First-principles data

[ωB97X-D3(BJ)] exchange reaction Ti(CH3)Cl3(g) + AlH(CH3)2(g) → TiHCl3(g) + Al(CH3)3(g): Ti–C bond distance (reacting bond, first reactant) = 2.01 Å, MBO of the reacting Ti–C bond in reactant 1 = 1.20, Ti partial charge in the first reactant (Hirshfeld scheme) = 0.45 e, bond distance d(Al–H) (reactant 2, reacting bond) = 1.59 Å, MBO(Al–H) for the reacting bond in the second reactant = 0.94, aluminum partial charge in reactant 2 (Hirshfeld scheme) = 0.55 e
[rev-vdW-DF2] atomic F adsorbed on Si-terminated TaSi2(10-12) precovered with 15.7 Si per nm², 1.53 nm² cell (remark: this method missed its lab check on clean surfaces; the layer has a lower arrangement that the search missed; the layer is metastable): binding energy to the surface (negative if bound) = -5.52 eV
[r2SCAN] wurtzite GaN [P63mc], Li on Ga's site next to Si on Ga's site, charge -1 (remark: such values missed their lab check, which had only other elements): Ga 2p BE(defective) − BE(pristine), initial state only, 2-atom mean for the lower-valued of 2 kinds of site at 2.7 Å from the defect centre = -0.44 eV, Ga 2p BE(defective) − BE(pristine), initial state only, 2-atom mean for the higher-valued of 2 kinds of site at 2.7 Å from the defect centre = -0.37 eV, Ga 2p BE(defective) − BE(pristine), initial state only, 2-atom mean for the lower-valued of 2 kinds of site at 4.2 Å from the defect centre = -0.67 eV, initial-state Ga 2p core-level binding energy shift relative to the pristine crystal for an atom 4.2 Å from the defect center (higher value of 2 inequivalent site types at that distance) = -0.03 eV, initial-state EB(defective) − EB(pristine) for Ga 2p, averaged over 2 atoms 4.5 Å from the defect center = -0.65 eV
[r²SCAN+rVV10] pyridine adsorbed on bare tetragonal SrTiO3(001), SrO-ended, undissociated, 0.83 molecules/nm² (remark: the real surface's reconstruction is left out): ΔE_ads (negative means binding) = -0.74 eV
[r2SCAN] cubic Sc2O3, Pt(Sc), Wyckoff position 24d, coordinated by 6 O at an average distance of 2.12 Å (remark: this charge state isn't settled): nearest-neighbor Pt-O distance (charge state +3) = 1.93 Å, off-centre displacement of the Pt atom at charge +3 = 0.02 Å
[r2SCAN] amorphous 1:4:1 indium-gallium-zinc oxide, Ga atom (bonded to 4 O; 3.16 Å from the defect) at interstitial H (charge -1; as H on metal; nearest metals Ga at 1.7 Å, Zn at 1.9 Å, Ga at 2.5 Å, Ga at 2.6 Å and Ga at 3.2 Å) (remark: such values missed their lab check; a learned potential made the glass; usually not the lowest form at this charge): ⁷¹Ga QCC (C_Q) = -14.7 MHz, ηQ = 0.21
[RPBE//rev-vdW-DF2] reaction Cu(hfac)(cod)* → Cu(hfac)* + cod* on Al/Cu-terminated θ-CuAl2(101), cod: 1,5-cyclooctadiene, hfac: hexafluoroacetylacetonate (remark: this method puts whole depositions too far uphill): reaction energy relative to isolated adsorbed species, without coadsorbate interactions = -0.46 eV
[HISS] 4H-SiC [P63mc], Al on C's site, on the quasi-cubic site of C, net spin 0 μB at charge +5 and 1 μB at charge +4 (remark: it has rearranged away from the named sites; an unsure charge correction): ΔQ in the one-dimensional configuration coordinate diagram (+5/+4) = 1.09 amu^½ Å, maximum atomic displacement between charge states +5 and +4 = 0.12 Å
[r2SCAN] amorphous ternary oxide containing indium and zinc in a mole ratio of 1 to 2, H atom (neighbours Zn at 1.61 Å (which has 3 O), Zn at 1.79 Å (4 O); nearest O at 2.53 and 2.61 Å) at interstitial H (charge -1; as H on metal; nearest metals Zn at 1.6 Å, Zn at 1.8 Å, Zn at 2.5 Å, In at 2.9 Å and Zn at 3.3 Å) (remark: such values missed their lab check, which had only other elements; a learned potential made the glass; usually not the lowest form at this charge): ²H NMR quadrupolar coupling parameter C_Q = 0.073 MHz, ηQ = 0.15
[RPBE on r²SCAN geometries] Si(100)-(2×1):F with one F per dimer Si atom, one impact of a neutral 25 eV F atom, θ = 0°, impact point 0.1 Å from the uppermost Si atom, impact parameter 0.59 Å to an F at +1.5 Å and 0.10 Å to an Si at 0 Å relative to the top, Ts = 0 K, at the instant of maximum projectile force (remark: not checked against measurements; one trajectory, not a mean): potential energy U, with U = 0 for the slab at rest and the projectile infinitely far away = 7.32 eV
[RPBE] Mg at the Σ7 (0001) twist grain boundary in hcp Ru, one solute atom per 1.33 nm² (remark: the same calculation in r2SCAN missed its lab check): solute binding energy at the most stable site relative to a substitutional site in bulk Ru, negative if bound = -0.70 eV
[ωB97M-V/C-PCM//B3LYP-D4] the aqueous cleavage of the Si-N bond of SiF3-N(SiH3)2 (a cluster model of silicon nitride) by acetic acid, 3 further explicit waters, etchant at 1 mol/L, associative path (remark: this method missed its lab check; another of the molecules may react from a side branch more easily; ωB97M-V's Si-N barriers are far below those from measured etch rates): activation free energy at 25 °C (largest rise from the reactants or any earlier minimum) = 55.7 kJ/mol, log10(k_Eyring/s⁻¹) per bond at 25 °C with 1 mol/L etchant = 3.0
[LAK on r²SCAN geometries] amorphous ternary oxide containing gallium and zinc in a mole ratio of 5 to 1, O atom (neighbours Ga at 1.83 Å (which has 4 O), Ga at 1.87 Å (4 O), Zn at 2.04 Å (5 O); 2.43 Å from the defect) at interstitial H (charge -1; as H on metal; nearest metals Ga at 1.5 Å, Zn at 2.2 Å, Ga at 2.7 Å, Ga at 3.0 Å and Ga at 3.3 Å) (remark: such values missed their lab check; a learned potential made the glass; usually not the lowest form at this charge; includes a lasting rearrangement of the glass; the sign means little, as η is near 1): ¹⁷O quadrupole coupling C_Q (eQV_zz/h) = 5.41 MHz, ηQ = 0.89
[rev-vdW-DF2] surface reaction W(CH3)6* → W(CH2)(CH3)5* + H* on silicon-terminated tetragonal WSi2(112) precovered with 4.8 CH3/nm², surface cell area 1.24 nm² (remark: this method missed its lab check on clean surfaces' barriers; a lower path, on which other bonds change too, may exist): barrier height from the adsorbed reactant to the transition state = 2.30 eV, transition-state level on the energy profile, with the gas-phase reactant as zero = 1.95 eV
[ωB97M-V/SMD//B3LYP-D4 with no outer waters] aqueous conversion of [Ca(C2HO4)(H2O)6]⁺ (dodecahedral, singlet, ligand bound by 2 carboxyl O, protonated at carboxyl O) to [Ca(C2HO4)(H2O)7]⁺ (dodecahedral, singlet, ligand bound by 1 carboxyl O, protonated at carboxyl O), balanced by liquid water; ligand, in any protonation state: oxalate (remark: not checked against measurements): standard Gibbs energy difference (products − reactants) at 25 °C = 12.9 kJ/mol
[ωB97M-V//ωB97X-D3(BJ)] vapor-phase exchange reaction [Rh(acac)(cod)] + BCl3 → [Rh(cod)Cl] + BCl2OC(CH3)(CHC(CH3)(O)), acac: acetylacetonate, cod: 1,5-cyclooctadiene (remark: not checked against measurements): relative enthalpy ΔH of the singlet TS in step 1 of 2 at 298 K (separated reactants as zero) = -15.5 kJ/mol